Computed values

AlCl₃, two-dimensional crystal by HSE06@PBE → valence band maximum below the vacuum level 8.97 eV
Ca3GaAl2Sb [Imm2], (100) surface, 10.8 Å film by DFT-PBE → work function 3.49 eV